Simulation summary

With r²SCAN, we obtain for LaAuGa4 (P21/m) a CIE L* of 84, a color coordinate a* of 0.00, a b* (CIELAB color) of 3 and a CIELAB chroma of 3.